DFT results

compound  method  remark  static dielectric constant ε0
IZO glass (Zn:In = 64:36)  DFT-r2SCAN  a learned potential made the glass  13.815
non-crystalline Hf0.52Si0.48O0.86N0.76  DFT-r2SCAN  a learned potential made the glass  13.343
B-Si-Zr-O glass (cation ratio B:Si:Zr = 61:28:11)  DFT-r2SCAN  a learned potential made the glass  4.625
germanium-selenium-sulfur glass (13 at.% Ge, 26 at.% Se and 61 at.% S)  DFT-r2SCAN  a learned potential made the glass  5.699
amorphous Al63La37 oxide  DFT-r2SCAN  a learned potential made the glass  15.106
Sr₁₄.₈B₁₄.₄Si₁₁.₉O₅₅.₉N₂.₉ glass  DFT-r2SCAN  a learned potential made the glass  8.156
Y-Hf-O glass (cation ratio Y:Hf = 52:48)  DFT-r2SCAN  a learned potential made the glass  19.128
amorphous Sn52Ga24Zn24 oxide  DFT-r2SCAN  a learned potential made the glass  13.377
(Si₀.₄Hf₀.₃₁Zr₀.₂₉)O₂ glass  DFT-r2SCAN  a learned potential made the glass  11.443
Zn-Ge-Hf-Sn-O glass (cation ratio Zn:Ge:Hf:Sn = 49:22:17:12)  DFT-r2SCAN  a learned potential made the glass  14.523
Si₃₉.₄B₂.₁O₁₁.₇N₄₆.₈ glass  DFT-r2SCAN  a learned potential made the glass  7.938
amorphous Ge19Sn5Se76  DFT-r2SCAN  a learned potential made the glass  8.622